Li₄Ni₃Mn(PO₄)₄ [Pm, No. 6] by r²SCAN+U => r2SCAN+U BTE phonon MFP at 50% thermal conductivity accumulation at 300 K 15.9 nm, four-phonon contribution to the total scattering rate of heat-carrying phonons at 300 K (BTE, r2SCAN+U) 8.4 %